Computed values

v2-sregTM gives a (110)-oriented Zr2RuPd surface (P4/mmm, tetragonal) (film thickness 4.6 Å) a work function Φ of 3.82 eV.
BEEF-vdW gives a (111)-oriented MgGa3 surface (Pm-3m, cubic) (film thickness 7.2 Å) a work function Φ of 4.12 eV.
HSE06 gives a (11-20)-oriented Ni3GeSi surface (P-6m2, hexagonal) (film thickness 5.7 Å) a work function Φ of 4.86 eV.
LDA gives a (110)-oriented CaY8 surface (I4/mmm, tetragonal) (film thickness 22.6 Å) a work function Φ of 2.22 eV.
HSE06 predicts that a (100)-oriented BaMn2PAs surface (I4mm, tetragonal) (film thickness 7.6 Å) (remark: doubtful) has a work function Φ of 3.37 eV.
BEEF-vdW gives a (11-20)-oriented Ti2Mo3 surface (R-3m, rhombohedral) (film thickness 6.6 Å) a work function Φ of 4.75 eV.
r²SCAN gives a (11-20) film of Fe3CoNi (about 7 Å thick) (remark: not the ground state) a work function Φ of 4.07 eV.
PBEsol gives a (010)-oriented NbPtSi surface (Pnma, orthorhombic) (film thickness 9.5 Å) a work function Φ of 4.68 eV.
HSEsol predicts that the (100) surface of LaAg2Al2 (P4/nmm) (8.8 Å film) has a work function Φ of 3.86 eV.
r²SCAN+D3(BJ) gives a (001)-oriented V5Se2S2 surface (C2/m, monoclinic) (film thickness 6.4 Å) (remark: doubtful) a work function Φ of 3.75 eV.
LDA predicts that a (110)-oriented VWMoRu surface (F-43m, cubic) (film thickness 10.8 Å) has a work function Φ of 5.05 eV.
r²SCAN predicts that a (10-10)-oriented MgSc4PtCu2 surface (R-3m, rhombohedral) (film thickness 4.0 Å) has a work function Φ of 3.21 eV.
HSE06 gives a (10-10)-oriented Nb4V2Mo3 surface (P-3m1, trigonal) (film thickness 11.6 Å) a work function Φ of 3.85 eV.
PBEsol predicts that a (11-20)-oriented TaMoN2 surface (P-3m1, trigonal) (film thickness 7.2 Å) has a work function Φ of 3.92 eV.
HISS predicts that the (110) surface of V8Au (I4/mmm) (6.3 Å film) has a work function Φ of 4.59 eV.
PBEsol gives the (110) surface of Cu2AlTeSe2 (Cmc21) (11.9 Å film) a work function Φ of 5.24 eV.